Calculations on a Ti atom (in Cl2Ti; bonded to 2 Cl, and to 3 Ta of the surface) of the adsorbed product of the step TiCl3* → TiCl2* + Cl* (earlier: TiCl4 dissociates at its bond to Cl) on pristine tantalum (110) substrate (coverage 0.81 × 10¹⁴ cm⁻²) with r²SCAN+rVV10 (remark: may be in another magnetic state; the product may have lower forms) yield a r(Ti-Cl) of 2.41 Å, a minimum Ti–Ta bond distance to the substrate of 2.40 Å, a largest Ti(adsorbate)–Ta(surface) bond distance of 3.03 Å and a height relative to the topmost heavy atom of the surface before adsorption of 2.0 Å.